Simulation summary

- gallium zinc oxide (amorphous, 2 Ga per 1 Zn), Ga atom (bonded to 4 O at 1.81 to 1.91 Å) (the higher in coupling of 2 such), no defects, quench #7: HSE06 on r²SCAN geometries (remark: such values missed their lab check; a learned potential made the glass) nuclear quadrupole coupling constant C_Q of ⁷¹Ga 15.9 MHz
- indium gallium oxide (amorphous, 1 In per 1 Ga), Ga atom (bonded to 4 O; 3.07 Å from the defect) at interstitial H (charge -1; as H on metal; nearest metals Ga at 1.5 Å, In at 2.0 Å, In at 2.8 Å, Ga at 3.1 Å and In at 3.5 Å): r²SCAN (remark: such values missed their lab check; a learned potential made the glass; usually not the lowest form at this charge) nuclear quadrupole coupling constant C_Q of ⁷¹Ga 14.7 MHz, asymmetry parameter η of the electric field gradient tensor 0.44
- a-InGaZnO (In:Ga:Zn = 1:4:1), Ga atom (bonded to 4 O at 1.82 to 1.88 Å) (the 3rd highest in coupling of 3 such), no defects, quench #3: HSE06 on r²SCAN geometries (remark: such values missed their lab check; a learned potential made the glass) nuclear quadrupole coupling constant C_Q of ⁷¹Ga 12.4 MHz
- amorphous-phase Ga2O3, Ga atom (bonded to 4 O; 4.00 Å from the defect) at interstitial H (charge +1; as a hydroxyl; nearest metals Ga at 2.4 Å, Ga at 2.5 Å, Ga at 3.0 Å, Ga at 3.1 Å and Ga at 3.2 Å): LAK on r²SCAN geometries (remark: such values missed their lab check; a learned potential made the glass) nuclear quadrupole coupling constant C_Q of ⁷¹Ga 17.8 MHz
- amorphous In-Ga oxide (In:Ga = 1:5), Ga atom (bonded to 4 O; to 5 O without the defect; 3.96 Å from the defect) at an O vacancy holding one H (charge -1; as H on metal; the missing O was bonded to 1 In and 2 Ga; nearest metals Ga at 1.3 Å, Ga at 2.0 Å, In at 2.2 Å, Ga at 3.5 Å and Ga at 3.6 Å): LAK on r²SCAN geometries (remark: such values missed their lab check; a learned potential made the glass; metals trap two of the electrons, and in HSE06 such forms are almost never as stable as charge +1; the sign means little, as η is near 1) nuclear quadrupole coupling constant C_Q of ⁷¹Ga -17.7 MHz
- a-InGaZnO (In:Ga:Zn = 2:3:1), Ga atom (neighbours O at 1.79, 1.81 and 1.90 Å; H at 1.69 Å; nearest metal Ga at 3.11 Å; 1.69 Å from the defect) at an O vacancy holding two H (charge +2; as one H on metal and a hydroxyl; the missing O was bonded to 2 In and 1 Ga; nearest metals Ga at 1.8 Å, In at 2.1 Å, In at 2.5 Å, Ga at 2.9 Å and Zn at 3.1 Å): LAK on r²SCAN geometries (remark: such values missed their lab check; a learned potential made the glass; the sign means little, as η is near 1) nuclear quadrupole coupling constant C_Q of ⁷¹Ga -24.3 MHz, asymmetry parameter η of the electric field gradient tensor 0.99
- gallium zinc oxide (amorphous, 1 Ga per 2 Zn), Ga atom (bonded to 4 O at 1.80 to 1.88 Å) (the lower in coupling of 2 such), no defects, quench #3: r²SCAN (remark: such values missed their lab check; a learned potential made the glass) nuclear quadrupole coupling constant C_Q of ⁷¹Ga -12.6 MHz, asymmetry parameter η of the electric field gradient tensor 0.63
- indium gallium oxide (amorphous, 1 In per 2 Ga), Ga atom (bonded to 5 O; 3.36 Å from the defect) at interstitial H (charge -1; as H on metal; nearest metals Ga at 1.6 Å, Ga at 2.2 Å, Ga at 2.6 Å, In at 2.8 Å and Ga at 3.1 Å): LAK on r²SCAN geometries (remark: such values missed their lab check; a learned potential made the glass; usually not the lowest form at this charge) nuclear quadrupole coupling constant C_Q of ⁷¹Ga 20.9 MHz
- amorphous In-Ga-Zn oxide (In:Ga:Zn = 3:1:1), Ga atom (bonded to 4 O; 2.88 Å from the defect) at interstitial H (charge -1; as a hydroxyl; nearest metals Ga at 2.4 Å, In at 2.5 Å, In at 2.6 Å, Ga at 2.9 Å and In at 3.1 Å): LAK on r²SCAN geometries (remark: such values missed their lab check; a learned potential made the glass; it may ionize in a larger cell; metals trap two of the electrons, and in HSE06 such forms are almost never as stable as charge +1; includes a lasting rearrangement of the glass) nuclear quadrupole coupling constant C_Q of ⁷¹Ga -19.1 MHz
- a-InGaZnO (In:Ga:Zn = 3:2:1), Ga atom (bonded to 5 O; to 4 O without the defect; 3.93 Å from the defect) at an O vacancy holding two H (charge 0; as two H on metals; the missing O was bonded to 3 In and 1 Ga; nearest metals In at 2.1 Å, Ga at 2.2 Å, In at 2.4 Å, In at 2.4 Å and Ga at 3.7 Å): r²SCAN (remark: such values missed their lab check; a learned potential made the glass) nuclear quadrupole coupling constant C_Q of ⁷¹Ga -8.1 MHz, asymmetry parameter η of the electric field gradient tensor 0.33
- amorphous Ga-Zn oxide (Ga:Zn = 1:1), Ga atom (bonded to 4 O; 2.36 Å from the defect) at interstitial H (charge -1; as a hydroxyl; nearest metals Ga at 2.4 Å, Zn at 2.5 Å, Zn at 2.5 Å, Ga at 2.8 Å and Ga at 3.0 Å): r²SCAN (remark: such values missed their lab check; a learned potential made the glass; metals trap two of the electrons) nuclear quadrupole coupling constant C_Q of ⁷¹Ga -19.7 MHz, asymmetry parameter η of the electric field gradient tensor 0.56
- indium gallium oxide (amorphous, 2 In per 1 Ga), Ga atom (bonded to 4 O; 3.93 Å from the defect) at interstitial H (charge +1; as a hydroxyl; nearest metals In at 2.3 Å, In at 2.5 Å, In at 2.8 Å, In at 2.8 Å and In at 2.8 Å): r²SCAN (remark: such values missed their lab check; a learned potential made the glass) nuclear quadrupole coupling constant C_Q of ⁷¹Ga 14.0 MHz, asymmetry parameter η of the electric field gradient tensor 0.39